Calculated properties

Formula & Space group & Case & Functional & Calculated smallest direct gap [eV] & experiment \\
\hline
LiCuO & I4/mmm & - & HSE06+D3(BJ) & 2.897 & - \\
wurtzite GaN & P63mc & at 12 GPa & PBE+D3(BJ) & 2.362 & GaN (2H, P63mc) at ambient pressure: band gap = 3.4 eV \\